DFT results

DFT (PBEsol) gives AuI$_{3}$Rb$_{4}$ (Cmmm, no. 65) a mean atomic volume of 47 A^3/atom.
hybrid DFT (HSE06) predicts that VWAgPt (Pmmm) has a mean atomic volume of 15 A^3/atom.
hybrid DFT (HSE06) gives As$_{2}$Ir$_{2}$Sr (I4/mmm, no. 139) a mean atomic volume of 20 A^3/atom.
DFT (PBEsol) gives As$_{4}$GaIn$_{4}$P (R3m, no. 160) (+4.5% (0001) biaxial strain) a mean atomic volume of 28 A^3/atom.
Stillinger-Weber (force field) gives S$_{3}$SeTeZn$_{5}$ (Cm, no. 8) a mean atomic volume of 22 A^3/atom.
vdW-DF3-opt1 predicts that NiPRh (P4/nmm, no. 129) has a mean atomic volume of 12 A^3/atom.
r2SCAN+D4 predicts that MgHgTe2 (P-4m2) has a mean atomic volume of 34 A^3/atom.
DFT (r2SCAN) predicts that CaGa$_{3}$Zn (I-4m2, no. 119) has a mean atomic volume of 19 A^3/atom.
rev-vdW-DF2 gives CaHfLi$_{2}$Se$_{5}$Sr (Cm, no. 8) a mean atomic volume of 24 A^3/atom.
DFT (r2SCAN) gives Al$_{2}$NP (P3m1, no. 156) (+1% (0001) biaxial strain) a mean atomic volume of 15 A^3/atom.
DFT (PBEsol) gives VRu2 (Immm) (+1.6% biaxial strain in the (100) plane) a mean atomic volume of 14 A^3/atom.
r2SCAN-L gives CdNa$_{2}$Se$_{4}$Si (I-4, no. 82) a mean atomic volume of 28 A^3/atom.